Calculated properties

Q: What does r²SCAN+rVV10 give for hexagonal MoS2Te2Ti (space group P-6m2, hexagonal) (+2.25% biaxial strain in the (0001) plane, other dimensions held)?
A: The density of states N(E) averaged over approximately E_F ± 0.2 eV is 0.570 states/eV per atom, the spin polarisation in the vicinity of the Fermi level is 43.48 % and the maximum local spin moment is 0.172 μB.

Task: estimate the optB88-vdW result for monoclinic S2Se2TiZr (space group P2/m, monoclinic) (-0.75% biaxial strain in the (100) plane).
Answer: density of states N(E) averaged over approximately E_F ± 0.2 eV 0.088 states/eV per atom

Q: What does DFT-PBEsol give for NaLi2CrO4 (space group I-42m) (at 5 GPa)?
A: The density of states N(E) averaged over approximately E_F ± 0.2 eV is 0.495 states/eV per atom, the spin polarisation in the vicinity of the Fermi level is 100 % and the maximum local spin moment is 0.905 μB.

Q: What does vdW-DF-C09 give for trigonal intermetallic PtCu3Al6 (space group P3m1, trigonal)?
A: The density of states N(E) averaged over approximately E_F ± 0.2 eV is 0.283 states/eV per atom.

Task: estimate the SCAN result for trigonal CMo2N3Ta2 (space group P3m1, trigonal) (+1% uniaxial strain along [0001]).
Answer: density of states N(E) averaged over approximately E_F ± 0.2 eV 0.314 states/eV per atom

Q: What does LAK give for tetragonal intermetallic Ta2Ga (space group I4/mmm, tetragonal) (on the lattice of Ta2Cd)?
A: The density of states N(E) averaged over approximately E_F ± 0.2 eV is 0.854 states/eV per atom and the Fermi-surface average of v_F is 3.751 10⁵ m/s.

Q: What does DFT (r2SCAN) give for monoclinic intermetallic Co2NiCu3Sn2 (space group Pm, monoclinic) (+0.5% uniaxial strain along [001])?
A: The density of states N(E) averaged over approximately E_F ± 0.2 eV is 0.545 states/eV per atom, the spin polarisation in the vicinity of the Fermi level is -29.98 % and the maximum local spin moment is 1.603 μB.

Task: estimate the DFT-PBEsol result for monoclinic OSe5Si4 (space group C2/m, monoclinic).
Answer: density of states N(E) averaged over approximately E_F ± 0.2 eV 0.331 states/eV per atom

Q: What does MS-B86bl give for trigonal Mo3CoNi2Si3 (molybdenum cobalt nickel silicide) (space group P3m1, trigonal) (remark: doubtful)?
A: The density of states N(E) averaged over approximately E_F ± 0.2 eV is 0.617 states/eV per atom.

Q: What does r²SCAN+rVV10 give for a 2D slab of SSeTa (+3% uniaxial strain along a shortest lattice vector)?
A: The density of states N(E) averaged over approximately E_F ± 0.2 eV is 0.787 states/eV per atom, the E_strain is 9.053 meV atom⁻¹ and the uniaxial stress (tension positive) is 2.855 N/m.

Task: estimate the HISS result for monoclinic intermetallic Ta5Au (space group C2/m, monoclinic).
Answer: density of states N(E) averaged over approximately E_F ± 0.2 eV 0.501 states/eV per atom

Q: What does SCAN give for orthorhombic intermetallic VPt3 (space group Pmmn, orthorhombic) (on the lattice of NbPt3)?
A: The density of states N(E) averaged over approximately E_F ± 0.2 eV is 0.892 states/eV per atom.

Task: estimate the MS-B86bl result for TiCo2PtAl2 (space group Amm2) (on the lattice of TiCo2NiAl2).
Answer: density of states N(E) averaged over approximately E_F ± 0.2 eV 0.320 states/eV per atom, spin polarisation in the vicinity of the Fermi level 74.78 % and maximum local spin moment 1.046 μB

Task: estimate the WC result for orthorhombic intermetallic Nb3Ru (space group Cmcm, orthorhombic) (+3% biaxial strain in the (001) plane, other dimensions held).
Answer: density of states N(E) averaged over approximately E_F ± 0.2 eV 0.639 states/eV per atom

Task: estimate the BEEF-vdW result for hexagonal FeNiAs (iron nickel arsenide) (space group P-62m, hexagonal) (remark: not the ground state).
Answer: density of states N(E) averaged over approximately E_F ± 0.2 eV 0.934 states/eV per atom, spin polarisation in the vicinity of the Fermi level -41.50 % and maximum local spin moment 2.307 μB

Task: estimate the DFT-PBEsol result for LaCuGe (space group P63/mmc).
Answer: density of states N(E) averaged over approximately E_F ± 0.2 eV 0.343 states/eV per atom

Task: estimate the HLE17 result for trigonal TiRuPt2Si5 (titanium ruthenium platinum silicide) (space group P3m1, trigonal) (+0.75% uniaxial strain along [0001]).
Answer: density of states N(E) averaged over approximately E_F ± 0.2 eV 0.405 states/eV per atom

Q: What does TPSS give for SrPbZnSb2 (space group Cmc21) (on the lattice of SrSnZnSb2)?
A: The density of states N(E) averaged over approximately E_F ± 0.2 eV is 0.072 states/eV per atom.

Q: What does DFT-PBEsol give for rhombohedral intermetallic Cd2Zn3Ga3 (space group R32, rhombohedral) (+2% biaxial strain in the (0001) plane) (remark: doubtful)?
A: The density of states N(E) averaged over approximately E_F ± 0.2 eV is 0.352 states/eV per atom and the E_strain is 1.488 meV atom⁻¹.

Task: estimate the DFT (r2SCAN) result for trigonal intermetallic Nb2Ti4Co3 (space group P-3m1, trigonal).
Answer: density of states N(E) averaged over approximately E_F ± 0.2 eV 0.857 states/eV per atom, spin polarisation in the vicinity of the Fermi level -21.54 % and maximum local spin moment 1.434 μB

Q: What does DFT-PBEsol give for LaGdBiO2 (space group P4/mmm)?
A: The density of states N(E) averaged over approximately E_F ± 0.2 eV is 0.148 states/eV per atom, the spin polarisation in the vicinity of the Fermi level is -5.68 % and the maximum local spin moment is 6.763 μB.

Task: estimate the DFT (r2SCAN) result for tetragonal intermetallic Zr2Ta5 (space group I4/mmm, tetragonal) (on the lattice of Ti2Ta5).
Answer: density of states N(E) averaged over approximately E_F ± 0.2 eV 1.296 states/eV per atom

Q: What does LAK give for InNTi2 MAX phase?
A: The density of states N(E) averaged over approximately E_F ± 0.2 eV is 0.528 states/eV per atom.

Q: What does BLYP give for tetragonal LaIrPtSi2 (lanthanum iridium platinum silicide) (space group P4/nmm, tetragonal)?
A: The density of states N(E) averaged over approximately E_F ± 0.2 eV is 0.350 states/eV per atom.